DFT results

At the rMS-RPBEl level, Sr2Hg4AlInSi2 (space group C2) shows an electronic density of states near the Fermi level (within about 0.2 eV) of 0.247 states/eV per atom. According to WC, Ga<sub>2</sub>Al<sub>2</sub>N<sub>3</sub>As (space group P3m1) (under 10 GPa) has an electronic density of states near the Fermi level (within about 0.2 eV) of 0.145 states/eV per atom. At the HSE06 hybrid DFT level, CaAu2InS4 (space group I-42m) shows an electronic density of states near the Fermi level (within about 0.2 eV) of 0.122 states/eV per atom, a stiffness matrix element C11 of 95.09 GPa, a stiffness matrix element C12 of 125.8 GPa, a stiffness matrix element C13 of 23.29 GPa, a stiffness matrix element C33 of 78.17 GPa and a stiffness matrix element C44 of 5.78 GPa. At the DFT (PBEsol) level, Ga3N2As (space group I-4m2) (remark: doubtful) shows an e-ph resistivity at 300 K (I ∥ ab) of 87.18 μΩ cm, a c-axis resistivity due to electron-phonon scattering at 300 K of 157.7 μΩ cm, a total EPC strength λ of 0.298 and a mean free path l<sub>e</sub> of conduction electrons at 300 K of 9.964 nm. At the evGW0@r2SCAN level, InGaCdO<sub>4</sub> (space group R3m) (in the InGaZnO<sub>4</sub> lattice) shows a calculated minimum direct band gap of 2.669 eV. According to revTPSS, beta-AgMgSb (space group P4/nmm) has an electronic density of states near the Fermi level (within about 0.4 eV) of 0.338 states/eV per atom. According to r2SCAN meta-GGA, monoclinic Zn₄SSeTe₂ (space group Cm, No. 8) (-1.5% uniaxial strain along [010]) has an E<sub>strain</sub> of 1.347 meV/atom and a uniaxial stress (tension positive) of -1.175 GPa. According to DFT-LDA, CdTiN<sub>2</sub> (space group R-3m) has a formation energy of -1.08 eV per atom.